Crystal & Space group & Functional & Remark & Formation energy referenced to the Cmmm phases of Ti5W and Hf5W [meV/atom] \\
\hline
Hf3Ti2W & Cmmm & r²SCAN-L & doubtful: the cell and its end members may not have kept one structure & 39.50 \\